DFT results

DFT (r2SCAN) gives an O atom (bonded to 2 In and 1 Ga; 2.90 Å from the defect) at an O vacancy holding one H (charge -1; as H on metal; the missing O was bonded to 2 In and 1 Ga; nearest metals Ga at 1.8 Å, In at 2.2 Å, Zn at 2.7 Å, Ga at 3.0 Å and In at 3.2 Å) in a-InGaZnO4 (low density, 4.75 g/cc) (remark: such values missed their lab check; a learned potential made the glass; it may ionize in a larger cell; metals trap two of the electrons, and in HSE06 such forms are almost never as stable as charge +1; the sign means little, as η is near 1) a nuclear quadrupole coupling constant C_Q of ¹⁷O of 4.64 MHz and an asymmetry η_Q of the quadrupole coupling tensor of 0.90.